Computed values

r²SCAN gives VMoNi4 (Pmmn) (2 + 2 superlattice) a mass per unit volume of 9.140 g/cm^3, an average nearest-neighbor distance of 2.507 Å, a unit cell dimension a of 3.603 Å, a unit-cell parameter b of 7.579 Å, a c-axis length of 5.079 Å and a mean interatomic distance between vanadium and its 12 nearest neighbouring atoms of 2.535 Å.

r2SCAN+D3(BJ) predicts that Pt₂NbTaSe₆Te₂ (P3m1) (m/n superlattice, m = 1, n = 1) has a mass per unit volume of 8.263 g/cm^3, an average nearest-neighbor distance of 2.586 Å, a unit cell dimension a of 3.652 Å, a c-axis length of 24.23 Å, a mean interatomic distance between tantalum and its 6 nearest neighbouring atoms of 2.703 Å and a mean interatomic distance between niobium and its 6 nearest neighbouring atoms of 2.711 Å.

r²SCAN gives ordered PbSi₂.₅Ge₂.₅ (Pm) (m/n superlattice, m = 1, n = 1) a mass per unit volume of 5.280 g/cm^3, an average nearest-neighbor distance of 2.442 Å, a unit cell dimension a of 7.101 Å, a unit-cell parameter b of 4.074 Å, a c-axis length of 9.980 Å and a β (conventional cell) of 90.32 °.

r²SCAN gives Mg4Ta2Pd3Pt3 (P4/mmm) (1 + 1 superlattice) a mass per unit volume of 11.99 g/cm^3, an average nearest-neighbor distance of 2.742 Å, a mean interatomic distance between platinum and its 12 nearest neighbouring atoms of 2.822 Å and a mean interatomic distance between palladium and its 12 nearest neighbouring atoms of 2.822 Å.